DFT results

compound  space group  functional  result
CaSn(PO4)2  C2/c  r²SCAN  electrons per atom (filled shells, Sn 5s) 0.6; band centre from the valence band top (filled shells, Sn 5s) -8.22 eV; electrons per atom (filled shells, Sn 5p) 0.9; band centre from the valence band top (filled shells, Sn 5p) -5.78 eV; electrons per atom (filled shells, P 3p) 1.1; band centre from the valence band top (filled shells, P 3p) -5.04 eV
C10H9N3O3  P-1  r2SCAN + SOC  r2SCAN gap with the coupling 3.28 eV
Y6PTe5  C2/m  r2SCAN+rVV10  absorption of a small sphere in water (400 to 700 nm) 17 μm²/μm³; absorption of a small sphere in water (700 to 1350 nm) 12 μm²/μm³
tetragonal Sr2Ag3InSb4  #115  r2SCAN+rVV10  interband ε2 (3 eV) 15; interband ε2 (5 eV) 5.9